cyclo[CCH₂CH₂CHCHCH₂CH₂CH] on Ir(211) + 3.7 O/nm², supercell area of 1.09 nm² by rev-vdW-DF2 -> shortest bond from adsorbate C to surface Ir 2.06 Å, longest C-C bond length within the adsorbate 1.54 Å